Formula, Symmetry, System, Method, Remark, Change in unrelaxed cleavage energy per Cu atom with respect to the pristine crystal [eV], σ_max of the rigid traction–separation curve (estimated at the r²SCAN peak position) [GPa], "Relative change in peak traction compared with the pure crystal, estimated at the r2SCAN peak opening [%]"
cubic platinum, Fm-3m, "decohesion at a (111) layer of copper atoms substituting for platinum, 3.72 Cu per nm² or 1 per 4 primitive cells of the plane, neutral cell, cut between atomic planes 2.27 Å apart", PBEsol on rescaled r²SCAN geometries, not checked against measurements, 0.38, 31.8, 3.6